First-principles data

Crystal  Space group  Theory  Result
Ba3Zn4Si4  Immm  r2SCAN  mean Bader basin volume V_Bader of Ba 26.8 Å^3; mean Bader basin volume V_Bader of Zn 19.0 Å^3; mean Bader basin volume V_Bader of Si 26.5 Å^3
monoclinic La5 Sn2  #15  r2SCAN  bandgap calculated with spin–orbit coupling (SOC) 0.00 eV
orthorhombic Fr8 Sb2 Te1  #71  r2SCAN+rVV10  principal EFG component Vzz at the Sb site -5.43 ×10²¹ V/m²; asymmetry parameter of the electric field gradient at Sb 0.14; absolute value of eQV_zz/h at the antimony nucleus 71.3 MHz; highest Sb NQR frequency 21.3 MHz; principal EFG component Vzz at the Te site 8.00 ×10²¹ V/m²; asymmetry parameter of the electric field gradient at Te 0.20
monoclinic Sb1 Sn1 Te2 Y4  #10  r2SCAN+rVV10  CIE 1976 lightness 66; color coordinate a* -1; CIELAB b* (+ yellow, − blue) 2; C* (CIELAB color) 3
MnPd2O6  Pnnm  r2SCAN  effective mass of electrons 0.72 m₀
tetragonal Ni2 Ru1 Sc5  #140  r2SCAN  plasma frequency ωp 1.94 eV; RMS Fermi velocity 1.80 ×10⁵ m/s; figure of merit ρ0λ 26.9 ×10⁻¹⁶ Ω m²; minimum plasma frequency 1.77 eV; Drude plasma energy (maximum over directions) 2.02 eV; ρλ product along the best axis 25.9 ×10⁻¹⁶ Ω m²
BaScZn2  P4/mmm  r2SCAN  imaginary part of the interband dielectric function at 3 eV 8.6; imaginary part of the interband dielectric function at 5 eV 5.0
PtIr2Te6  C2/m  r2SCAN+rVV10  imaginary part of the interband dielectric function at 0.5 eV 30; imaginary part of the interband dielectric function at 0.75 eV 24; imaginary part of the interband dielectric function at 1 eV 18; imaginary part of the interband dielectric function at 1.25 eV 16; imaginary part of the interband dielectric function at 1.5 eV 16; imaginary part of the interband dielectric function at 2 eV 19